Computed values

amorphous SiO2 with 4.1 OH per 100 Å² of surface, reaction O-H* + Hf(NO3)4 → O-Hf(NO3)3* + HNO3 at a full inhibitor layer of acetic acid (bound by AcOH + OH* → C2H3O2* + H2O; 3.4 per nm²), 1.45 nm² slab cell, gas phase at 10 Pa; transition-state theory on rev-vdW-DF2//r²SCAN+rVV10 (remark: not checked against measurements; one patch of a glass that a learned potential made; the slab has a lower form; with estimated vibrations); Arrhenius activation energy of the surface reaction starting from the adsorbed state at 250 °C 1.69 eV; log10(k/s⁻¹) from the adsorbed state at 250 °C -3.2; log10 of the rate constant of the reverse reaction in s⁻¹ at 250 °C 12.1; base-10 logarithm of the reactive sticking coefficient, 250 °C -11.9
Ru [P6_3/mmc], cadmium on a ruthenium site at a coherent twin boundary (CTB) on (10-12); r²SCAN; Cd Bader charge, tighter site in the fault plane 0.20 e; Cd nearest-neighbor distance, tighter site in the fault plane 2.607 Å; cadmium Bader net charge away from the fault (bulk-like site) 0.26 e; dNN(Cd) far from the fault 2.716 Å; V_rel (far from the fault) 4.8 Å³
substrate-free HfO2 film 8 cation layers thick, cut parallel to the (100) plane of the tetragonal P42/nmc crystal, Miller indices referred to a 3.6 × 3.6 × 5.2 Å cell, 4 H2O adsorbed per 37 Å² surface cell on each side; r²SCAN+rVV10 (remark: not checked against measurements; it may have no barrier to the lower form; some molecules are loosely bound and turn easily; sensitive to the arrangement of H; only metastable); mean Bader charge of H2O bound to no cations (at the face with the lower vacuum level) 0.00 e; mean bond length of H2O with 1 nearest-neighbour cation at the face of lower vacuum energy 2.24 Å; ⟨q_Bader⟩ for H2O coordinated by 1 cation on the lower-E_vac surface 0.02 e
silicon (100) surface in the 2×1 reconstruction with one hydrogen atom at each end of every dimer, etch step (*Si)2(*SiH)Si(CH3) + H2O(g) → (*Si)2Si(CH3)(OH) + *SiH2 (H2O breaking the Si-Si dimer bond), simulation cell of 1.18 nm²; HSE06-D3(BJ)//r²SCAN+rVV10 (remark: r2SCAN+rVV10 missed its lab check on barriers); activation energy from the adsorbed state 1.57 eV; barrier height relative to the separated reactants 1.38 eV; reverse barrier 1.96 eV; effective barrier (largest energy rise from an earlier to a later state along the pathway) 1.57 eV
non-crystalline InGaZnO4, O atom (neighbours Ga at 1.85 Å (which has 4 O), In at 2.05 Å (5 O), Zn at 2.09 Å (5 O); 2.68 Å from the defect) at an O vacancy (charge +2; the missing O was bonded to 1 In, 1 Ga and 1 Zn; nearest metals Ga at 2.3 Å, In at 2.5 Å, Zn at 2.7 Å, Ga at 2.7 Å and Ga at 3.2 Å), broadened by 1 eV, energy scale aligned to the experimental peak of ZnO; LAK with a full core hole on r²SCAN geometries (remark: such values missed their lab check; a learned potential made the glass); O K-edge absorption onset at a cross section of 0.25 Mb 531.26 eV; absorption-weighted mean photon energy ⟨E⟩ at the O K edge from 528 to 548 eV 538.54 eV; O K-edge XAS peak position (1st of 4 peaks) 533.3 eV; O K-edge NEXAFS peak energy (2nd peak out of 4) 534.9 eV; energy of the 3rd of 4 peaks in the O K-edge XAS spectrum 539.1 eV; O K-edge XAS peak position (4th of 4 peaks) 544.4 eV
0.5 ML O(3-fold hollow)/Mo(110)-(2×1), surface Mo atom (bonded to 2 O and 10 Mo, and to O and C of the adsorbate; 1.1 Å below the adsorbate-free surface's top heavy atom) beside reacted tricarbonyl(1,3-cyclohexadiene)ruthenium (split into C8H8O2Ru (on Mo and O) and CO (on Mo)), surface concentration Γ = 0.89 nm⁻²; RPBE ΔSCF on r²SCAN+rVV10 geometries (remark: its lab check passed, but had no case like this; other products may be lower); Mo 3d5/2 binding energy (referenced to the Fermi level, calibrated to one measured line) 228.33 eV; ΔBE(Mo 3d5/2) vs. the substrate peak 0.44 eV